At the r²SCAN level, Sr2YAg2 (P4/mbm) shows a bulk modulus of 36 GPa. According to r²SCAN, TiRhPdZn (F-43m) has a colour CIELAB (L*) of 74, a colour CIELAB (a*) of 4, a colour CIELAB (b*) of -1 and a colour CIELAB (C*) of 4.